Calculated properties

According to HSE06@PBE, an isolated sheet of Al2In2S3Se (remark: doubtful) has an E_vac − E_CBM of 3.73 eV.

According to B3LYP, a bromine dopant on a selenium site (site 1 of 5) in ZrHf3S3Se5 (P1) (1 out of 10) (remark: doubtful) has a total spin moment per cell of 0.499 Bohr magnetons and a largest on-site spin moment of 0.088 Bohr magnetons.

At the hybrid DFT (HSE06) level, a (110) thin film of RhIrW2 (film thickness ~8 Å) shows a calculated electronic band gap of 0.00 eV.

According to DFT (r2SCAN), a silver dopant on a molybdenum site (site 1 of 2) in δ-molybdenum mononitride (P63mc) (1 out of 16) has a substitution energy E_sub of 4.14 eV.

According to r2SCAN+rVV10, a phosphorus dopant on a nitrogen site in BiInTi4N2 (P-6m2) (1 out of 8) has a substitution energy E_sub of 2.02 eV.

At the r2SCAN+rVV10 level, the (100) surface of ZrCoPt2 (I4/mmm) (3.9 Å film) shows a surface energy γ of 2.56 J m⁻².

At the mBEEF level, a neutral missing yttrium atom in Al8AgY2 (P4/mmm) (simulation box of 33 atoms) shows a DOS within ~0.4 eV of EF of 0.312 states/eV per atom.

At the DFT (PBEsol) level, Zn3Se2Te (Cc) shows a B0 of 59 GPa.